Calculated properties

1. α-AlF3 (11-20) surface, reaction Al(TMEDA)* + 3 F* → Al vacancy + AlF3(TMEDA)(g) (TMEDA = tetramethylethylenediamine) at a top Al atom (originally bonded to 5 F), periodic surface cell, 1.39 nm² in area: rev-vdW-DF2//r²SCAN+rVV10 (remark: not checked against measurements) desorption energy of the volatile etch product 4.21 eV
2. ScF3(100) (6-fold coordinated site), reaction Sc(TMEDA)* + 3 F* → Sc vacancy + ScF3(TMEDA)(g) (TMEDA = tetramethylethylenediamine) at a top Sc atom (originally bonded to 6 F), periodic surface cell, 1.62 nm² in area: RPBE//r²SCAN+rVV10 (remark: not checked against measurements; includes a rearrangement of the surface; the vacancy's form may be peculiar to r2SCAN+rVV10) desorption energy of the volatile etch product 3.26 eV
3. MnCl2(10-14), reaction Mn(NH2)2* → Mn vacancy + Mn(NH2)2(g) at a top Mn atom (originally bonded to 5 Cl), 1.58 nm² cell: RPBE//r²SCAN+rVV10 (remark: not checked against measurements) desorption energy of the volatile etch product 1.81 eV
4. (10-14) surface of CoCl2 with one extra CoCl2 unit, reaction Co(THF)* + 2 Cl* → CoCl2(THF)(g) at the added Co atom (originally bonded to 4 Cl), periodic surface cell, 1.49 nm² in area: RPBE//r²SCAN+rVV10 (remark: not checked against measurements; its electronic state is in doubt) desorption energy of the volatile etch product 0.18 eV
5. PbF2 (β polymorph), (111) surface, reaction Pb(NH3)2* + 2 F* → Pb vacancy + PbF2(NH3)2(g) at a top Pb atom (originally bonded to 7 F), periodic surface cell, 1.35 nm² in area: ωB97M-V//r²SCAN+rVV10 (remark: not checked against measurements; a state may be metastable; the vacancy's form may be peculiar to r2SCAN+rVV10) desorption energy of the volatile etch product 2.17 eV
6. amorphous HfOF2, reaction Hf(PMe3)2* + 4 F* → Hf vacancy + HfF4(PMe3)2(g) at a top Hf atom (originally bonded to 6 F), 1.39 nm² cell: RPBE//r²SCAN+rVV10 (remark: not checked against measurements; a state may be metastable; one site of one small amorphous model) desorption energy of the volatile etch product -0.27 eV
7. FeCl2(10-14), reaction Fe(CH3CN)* + 2 Cl* → Fe vacancy + FeCl2(CH3CN)(g) at a top Fe atom (originally bonded to 5 Cl), periodic surface cell, 1.50 nm² in area: rev-vdW-DF2//r²SCAN+rVV10 (remark: not checked against measurements; includes a rearrangement of the surface; its electronic state is in doubt; the vacancy's form may be peculiar to r2SCAN+rVV10) desorption energy of the volatile etch product 1.21 eV
8. GaF3(01-12) slab at its fivefold-coordinated site, reaction Ga(NMe3)2* + 3 F* → Ga vacancy + GaF3(NMe3)2(g) at a top Ga atom (originally bonded to 5 F), periodic surface cell, 2.01 nm² in area: RPBE//r²SCAN+rVV10 (remark: not checked against measurements; a state may be metastable) desorption energy of the volatile etch product 0.29 eV
9. fluorinated (-111) facet of m-HfO2 carrying 18.3 F per square nanometre, reaction Hf(NH3)2* + 4 F* → Hf vacancy + HfF4(NH3)2(g) at a top Hf atom (originally bonded to 6 F; already out on the surface, 6.3 Å from its lattice site), rebuilt surface geometry, in-plane cell area 1.31 nm²: rev-vdW-DF2//r²SCAN+rVV10 (remark: not checked against measurements; the surface has many rebuilt forms, and lower ones may exist; the surface is metastable, as it has a lower form) desorption energy of the volatile etch product 2.96 eV
10. SnF4(001), reaction Sn(CH3COO)* + 3 F* → Sn vacancy + SnF3(CH3COO)(g) at a top Sn atom (originally bonded to 6 F), 1.65 nm² cell: ωB97M-V//r²SCAN+rVV10 (remark: not checked against measurements) desorption energy of the volatile etch product 4.25 eV